First-principles data

r2SCAN meta-GGA predicts that the symmetric Σ17 (530)[001] tilt boundary in bcc W with Si atoms at the interface (interstitial segregant, 1.14 atoms/nm² of boundary) has a shortest Si-W distance of 2.35 Å, a Bader charge of the Si solute of -0.54 e and an expansion normal to the boundary, relative to the clean one of 0.15 Å.